Calculated properties

Task: estimate the rev-vdW-DF2 result for P in place of one Ni atom 1.7 Å below the Ni/Si-terminated NiSi(111) surface (axes b < a < c, P relaxes off the site) (remark: this method missed its lab check on pure metals; a host atom moved far off its site; metastable, as the impurity lies over 1 eV lower away from the site).
Answer: substitutional formation energy E_f (μ_P from gaseous PH3 minus 3/2 H2, μ_Ni from ferromagnetic solid Ni) 1.37 eV and segregation energy ΔE_seg referenced to a like site 4.0 Å beneath the surface (negative values favour this site) -0.89 eV

Q: What does rev-vdW-DF2 give for P in place of one Ti atom 4.7 Å below the Si-terminated C54-TiSi2(111) surface (axes a < b < c) (remark: this method missed its lab check on pure metals; the clean surface is partly reconstructed)?
A: The E_form(P_Ti) with respect to PH3(g) − 3/2 H2(g) and solid Ti is 3.59 eV.

Q: What does PBEsol on r2SCAN geometries give for Zr substituting for Ta in amorphous Ta4N5 (mean over sites) (remark: not checked against measurements; a learned potential made the glass)?
A: The site-substitution energy against elemental bulk Zr and Ta is -1.11 eV.

Q: What does BEEF-vdW on rescaled rev-vdW-DF2 geometries give for P in place of one Pt atom 2.3 Å below the Pt(111) surface (P relaxes off the site) (remark: the same calculation in rev-vdW-DF2 missed its lab check on pure metals)?
A: The E_form(P_Pt) with respect to PH3(g) − 3/2 H2(g) and solid Pt is -1.14 eV and the segregation energy ΔE_seg referenced to a like site 4.6 Å beneath the surface (negative values favour this site) is -0.81 eV.

Q: What does r2SCAN+rVV10 on rescaled rev-vdW-DF2 geometries give for Si in place of one Mo atom 1.1 Å below the Si-terminated tetragonal MoSi2(112) surface (Si relaxes off the site) (remark: the same calculation in rev-vdW-DF2 missed its lab check on pure metals; a host atom moved far off its site)?
A: The substitution energy E_sub (Si on the Mo site, elemental solid reference states) is 3.54 eV and the segregation energy ΔE_seg referenced to a like site 5.0 Å beneath the surface (negative values favour this site) is -1.09 eV.

Task: estimate the BEEF-vdW on rescaled rev-vdW-DF2 geometries result for the Ni_W defect 3.1 Å beneath the Si-terminated surface of tetragonal WSi2(112) (remark: the same calculation in rev-vdW-DF2 missed its lab check on pure metals).
Answer: Ni-for-W replacement energy (reference states: ferromagnetic solid for Ni, elemental solid for W) 0.84 eV and segregation energy ΔE_seg referenced to a like site 5.1 Å beneath the surface (negative values favour this site) -0.52 eV

Task: estimate the rev-vdW-DF2 result for one bromine atom replacing aluminum in the outermost plane of the aluminum-terminated (110) face of gamma-TiAl (indices of the four-atom cell) (remark: this method missed its lab check on pure metals).
Answer: substitutional formation energy E_f (μ_Br from gaseous HBr minus 1/2 H2, μ_Al from bulk solid Al) -0.45 eV and segregation energy ΔE_seg referenced to a like site 5.5 Å beneath the surface (negative values favour this site) -2.80 eV

Q: What does r2SCAN+rVV10 on rescaled rev-vdW-DF2 geometries give for Cu(100) with one top-layer Cu atom replaced by W (remark: the same calculation in rev-vdW-DF2 missed its lab check on pure metals)?
A: The substitution energy E_sub (W on the Cu site, elemental solid reference states) is 3.36 eV and the segregation energy ΔE_seg referenced to a like site 5.4 Å beneath the surface (negative values favour this site) is 1.15 eV.

Task: estimate the r2SCAN+rVV10 on rescaled rev-vdW-DF2 geometries result for substitutional Pt on one Si site 5.1 Å below the Si-terminated PtSi(011) surface (axes b < a < c) (remark: the same calculation in rev-vdW-DF2 missed its lab check on pure metals).
Answer: substitution energy E_sub (Pt on the Si site, elemental solid reference states) 1.18 eV

Task: estimate the rev-vdW-DF2 result for substitutional Ru at a lattice site 2.3 Å below the stepped Mo(321) surface (remark: this method missed its lab check on pure metals).
Answer: substitution energy E_sub (Ru on the Mo site, elemental solid reference states) 0.78 eV and segregation energy ΔE_seg referenced to a like site 4.0 Å beneath the surface (negative values favour this site) 0.25 eV

Q: What does rev-vdW-DF2 give for Ge in place of one Al atom in the top plane of the Al/Ru-terminated RuAl(110) surface (remark: this method missed its lab check on pure metals)?
A: The substitution energy E_sub (Ge on the Al site, elemental solid reference states) is -0.04 eV and the segregation energy ΔE_seg referenced to a like site 4.2 Å beneath the surface (negative values favour this site) is -0.54 eV.

Q: What does r2SCAN+rVV10 on rescaled rev-vdW-DF2 geometries give for the Al-terminated θ-CuAl2(001) surface with one Al atom at 4.7 Å depth replaced by As (remark: the same calculation in rev-vdW-DF2 missed its lab check on pure metals)?
A: The E_form(As_Al) with respect to AsH3(g) − 3/2 H2(g) and solid Al is 0.04 eV.